r²SCAN run on vacant O site near the boundary between non-crystalline La2O3 and non-crystalline SiO2, d = 4.9 Å from interface 1 into a-La2O3, local coordination 4 × La (remark: one site in one model; includes a wider rearrangement of the stack; not converged with the cell's size; a lower structure may be missing; the same calculation in HSE06 missed its lab check) finished: U_eff (q = +1) = 0.21 eV
r²SCAN+rVV10 run on zinc-blende CdTe [F-43m], Ti on Cd's site finished: Bader charge of the Ti atom in charge state +2 = 1.54 e, Bader charge of the Ti atom in charge state +1 = 1.46 e, Bader charge of the Ti atom in charge state 0 = 1.26 e
TASK run on interstitial H near the interface of ZrO2/SiO2 on Si(001), 1.3 Å into the amorphous SiO2 from interface 1, the upper (001) face of Si against SiO2, bonded to 1 O at charge +1, bonded to 1 Si at charge -1 (remark: one site in one model; its rebonding leaves an atom further out short of a bond; not converged with the cell's size; its depth differs with its charge; the same calculation in HSE06 missed its lab check) finished: (0/-1) charge transition level above the Si VBM = 0.40 eV
ωB97M-V//r²SCAN+rVV10 with a CCSD(T) cluster correction run on SiO2(101) (α-cristobalite) with a surface hydroxyl density of 4.9 nm⁻² in the form of single silanols, etch step (*O)3Si(OH) + HF(g) + NH3(g) → (*O)2SiF(OH) + *OH + NH3(g) (HF breaking the Si-O back bond, with NH3 as the proton's relay), cell area 1.63 nm² (remark: not checked against measurements) finished: net reaction energy including product desorption, relative to the separated reactants = 0.04 eV